At the LAK on r2SCAN geometries level, an O atom (bonded to 2 In and 1 Ga; 2.90 Å from the defect) at interstitial H (charge +1; as a hydroxyl; nearest metals Zn at 2.3 Å, In at 2.7 Å, In at 2.7 Å, In at 2.8 Å and Zn at 3.0 Å) in amorphous InGaZnO4 (cooled at 3 K/ps) (remark: such values missed their lab check; a learned potential made the glass) shows an oxygen-17 quadrupolar coupling C_Q of 4.16 MHz.